Calculations on Au2VCS (space group P-6m2) with r2SCAN (remark: doubtful: it includes the strain energy of another functional's geometry) yield an energy of formation of 0.6 eV per atom.